Simulation summary

| formula | symmetry | method | remark | enthalpy of formation [eV/atom] |
|---|---|---|---|---|
| HfTi2Cu3Ga3 | Amm2 | WC | doubtful: it includes the strain energy of another functional's geometry | -0.33 |
| Fe4Pt3Ni7 | No. 123 | SevenNet-0 (machine-learned potential) | - | -0.02 |
| Ti2Cr2C3 | No. 12 | r2SCAN | - | -0.57 |
| Cr8Co | No. 139 | SevenNet-l3i5 (machine-learned potential) | - | 0.03 |
| Ru2NiCuAl4 | No. 107 | r2SCAN+rVV10 | doubtful: it includes the strain energy of another functional's geometry | -0.62 |
| Ba2Fe3CuGa10 | No. 8 | r2SCAN | doubtful: it includes the strain energy of another functional's geometry | -0.19 |
| Ru5Ir | No. 189 | r2SCAN | - | -0.04 |
| ordered Cd0.1Hg0.1Zn0.8Se0.6Te0.4 | No. 5 | HSE06 | - | -0.69 |